DFT results

When the model's 5 Mo atoms bonded to ten Mo and one O in the electrode in a stack of Mo(110)–amorphous SiO₂–Mo(110) junction with O added at an areal density of 1.8 nm⁻² is calculated with PBEsol on r²SCAN geometries (remark: atoms' shifts narrowly missed their lab check; one small model of the interface; the stack has a lower, rebuilt form), the mean initial-state Mo 3d binding-energy shift (relative to the mean line inside the electrode) is 0.09 eV, the lowest initial-state Mo 3d binding-energy shift (relative to the mean line inside the electrode) is -0.02 eV and the highest initial-state Mo 3d binding-energy shift (relative to the mean line inside the electrode) is 0.30 eV.
We ran PBEsol on r²SCAN geometries on the model's 2 Mo atoms bonded to four Mo and three O in the electrode in a stack of amorphous Al2O3 between Mo(110) electrodes with 6.2 more O per nm² (remark: atoms' shifts narrowly missed their lab check; one small model of the interface; the stack has a lower, rebuilt form) and found that its mean initial-state Mo 3d binding-energy shift (relative to the mean line inside the electrode) is 0.56 eV, its lowest initial-state Mo 3d binding-energy shift (relative to the mean line inside the electrode) is 0.56 eV and its highest initial-state Mo 3d binding-energy shift (relative to the mean line inside the electrode) is 0.57 eV.